Simulation summary

BiInHgSe (R3m) by LDA -> calculated band-gap energy 0.00 eV
TlCdAsCl6 (P312), on the lattice of TlCdSbCl6 by DD-PBE0 -> calculated band-gap energy 4.88 eV
zinc silicon nitride (I-42d) by HSE06 -> calculated band-gap energy 4.58 eV
CuPtW (P4/nmm), +2% biaxial strain in the (110) plane, other dimensions held by HSE06 -> calculated band-gap energy 0.00 eV
RuTiCN (Pmm2) by HISS -> calculated band-gap energy 0.00 eV
Ga4PSb3 (P-4m2) by HSE06 -> calculated band-gap energy 0.86 eV
MnNbTa (Ima2) by r²SCAN+rVV10 -> calculated band-gap energy 0.00 eV
Pd2AuLa (R3m), on the lattice of LaAuCu2 by HSE06 -> calculated band-gap energy 0.00 eV
TaWMo2P4 (Pmm2) by HSE06 -> calculated band-gap energy 0.00 eV
GaAlTe3 (Cc) by GW (G₀W₀@HSE06) -> calculated band-gap energy 1.42 eV
Cd2Ge2AsP3 (C2), -1% uniaxial strain along [100] by optB86b-vdW -> calculated band-gap energy 0.49 eV
HfCo2Si2 (I4/mmm), -1% biaxial strain in the (110) plane by HSE06 -> calculated band-gap energy 0.00 eV
Y3C (R-3c), on the lattice of Y3O by r²SCAN+SOC -> calculated band-gap energy 0.00 eV
FeVF6 (R-3) by HSE06 (remark: doubtful) -> calculated band-gap energy 2.48 eV
InBNAs (Amm2) by vdW-DF -> calculated band-gap energy 1.16 eV
AlB2P2As (I-4m2), +2% biaxial strain in the (001) plane, other dimensions held by evGW0@r²SCAN -> calculated band-gap energy 1.64 eV